SnSiO4 (space group Cmmm) (on the lattice of TiSiO4) was studied in WC, where its calculated smallest direct gap equals 3.076 eV. Within MACE-MPA-0+D3(BJ) (machine-learned potential), alpha-TiNBr (remark: without LO-TO splitting) is found to have a top optical phonon of 586 cm⁻¹.